{"compound": "Si-terminated fluorite CoSi2(111) / 7 atomic planes of N-terminated rock-salt TaN(111) / Si-terminated fluorite CoSi2(111) junction", "system": "listed from the bottom up, matched at 9:13:9 surface cells, strained by up to 0.4%, each crystal's close-packed rows turned from the last one's by 14° then 14°, the two leads aligned", "method": "RPBE", "remark": "the same calculation in r2SCAN missed its lab check; an idealized interface; a layer is distorted or partly rebuilt; counted to the lower form of the bare face", "work of adhesion between the lower CoSi2 and the TaN [J m⁻²]": 0.66, "Wad (TaN/upper CoSi2) [J m⁻²]": 0.54}